First-principles data

an isolated pair of neutral C and Br atoms (lowest electronic state found, head-on collision, by centre-of-mass energy) was studied in scalar-relativistic PBE0 (remark: not checked against measurements), where its r<sub>min</sub>(E = 1 eV) equals 1.374 Å, its r<sub>min</sub>(E = 3 eV) equals 1.320 Å, its r<sub>min</sub>(E = 10 eV) equals 1.201 Å, its r<sub>min</sub>(E = 30 eV) equals 1.036 Å, its r<sub>min</sub>(E = 100 eV) equals 0.807 Å and its r<sub>min</sub>(E = 300 eV) equals 0.578 Å.
Within r2SCAN with semicore states, an O atom (bonded to 1 In, 1 Ga and 1 Zn at 1.86 to 2.13 Å) in low-density a-InGaZnO<sub>4</sub> (ρ = 4.75 g/cm³) (defect-free, quenched sample 5) (remark: such values missed their lab check; a learned potential made the glass) is found to have an electric quadrupole coupling constant C_Q of the O-17 nucleus of 5.24 MHz.
the cleavage of the Si–N bond by aqueous HF<sub>2</sub>⁻ in the Si(NH<sub>2</sub>)<sub>3</sub>-NHBH<sub>2</sub> cluster model of SiBN (3 further explicit waters, etchant at 1 mol/L, associative path) was studied in PBE0-D3(BJ)/SMD//B3LYP-D4 (remark: this method missed its lab check; the change with temperature is unreliable; probably overstates the barrier, as another protonated group would leave first; a lower path may exist; ωB97M-V's Si-N barriers are far below those from measured etch rates), where its log10 of the reaction rate per bond in 1/s from the Eyring equation at 80 °C with 1 M etchant equals -0.6.
Within rev-vdW-DF2, Ga in place of one Si atom 0.6 Å below the Si-terminated hexagonal MoSi2(10-11) surface (remark: this method missed its lab check on pure metals) is found to have a ΔE for host + GaH<sub>3</sub>(g) → host with Ga in place of one Si + 3/2 H<sub>2</sub>(g) + Si(s) of -1.50 eV and a ΔE<sub>seg</sub> (this site minus the equivalent site at 4.5 Å depth) of -0.51 eV.
An In atom (bonded to 4 O at 2.03 to 2.10 Å) in a-InGaZnO (In:Ga:Zn = 10:1:1) (defect-free, quenched sample 3) was studied in HSE06 on r2SCAN geometries (remark: such values missed their lab check, which had only other elements; a learned potential made the glass), where its ¹¹⁵In quadrupolar coupling constant C_Q equals -119 MHz.
Within HSE, a Ru-for-Ga substitution (RuGa) in wurtzite GaN (P6<sub>3</sub>mc) (in its lowest form at each charge) (remark: not checked against measurements) is found to have a lowest principal elastic dipole moment at charge 0 (positive sign: defect expands the lattice) of 0.7 eV, an intermediate eigenvalue of the elastic dipole tensor in charge state 0 (positive for lattice expansion) of 2.9 eV and a P<sub>1</sub> in the 0 charge state (elastic dipole principal values ordered P<sub>1</sub> ≥ P<sub>2</sub> ≥ P<sub>3</sub>, positive for dilatation of the crystal) of 9.1 eV.
a regular Si-Si bond near the interface of SiO2 on Si0.75Ge0.25(001) strained to Si (1.6 Å into the Si0.75Ge0.25 from interface 1, total charge 0, reaction: Si-Si + HF → Si-F + H-Si) was studied in r2SCAN+rVV10 (remark: one path at one site in one model; not checked against measurements), where its E<sub>a</sub>,fwd equals 1.94 eV.
Within rev-vdW-DF2, CH<sub>3</sub>O on Ru(10-15) is found to have a net charge of the adsorbed species by Bader analysis of -0.47 e, a ΔΦ upon adsorption (1 adsorbate per 1.35 nm²) of -0.18 eV and a maximum harmonic vibrational wavenumber of the adsorbate of 3000 cm-1.
[IrCl(H2O)5]3+ (solvent: water) (octahedral, S = 1/2) was studied in B3LYP-D4/C-PCM with no outer waters, where its length of the O–H bond to the most positive H atom equals 0.979 Å, its vibrational zero-point energy equals 353.9 kJ/mol and its coordination number of the Ir center equals 6.
Within r2SCAN+rVV10, P42/nmc-phase Hf<sub>0.5</sub>Zr<sub>0.5</sub>O<sub>2</sub> whose cation sites are 6.25% Er and whose O sites are 1.56% vacant, the vacancies compensating the dopant (clamped to the polar phase's (111) plane at 0% biaxial strain, in its own lowest orientation, one quasi-random Hf15Zr15Er2O63 cell) is found to have a Born effective charge Z* of Er (average) of 3.97 e, a Born effective charge Z* of Hf (average) of 5.27 e, a Born effective charge Z* of Zr (average) of 5.38 e and a Born effective charge Z* of O (average) of -2.66 e.
Within HSE, a triply O-backbonded Si dangling bond near the interface of nitrogen-incorporated SiO<sub>2</sub> on Si(110) (6.1 Å into the amorphous SiO2 from interface 1) (remark: one site in one model; this method missed its lab check) is found to have an isotropic 29Si hyperfine splitting constant of the atom bearing the most spin density, in the 0 charge state of -1088.7 MHz.
Within rev-vdW-DF2, Ir(CH3NC(CH3)NCH2)(CO)2 adsorbed on Ir(111) (remark: this method missed its lab check) is found to have a formation energy relative to Ir(s), CH<sub>4</sub>(g), NH<sub>3</sub>(g), H<sub>2</sub>O(g) and H<sub>2</sub>(g) of 5.85 eV.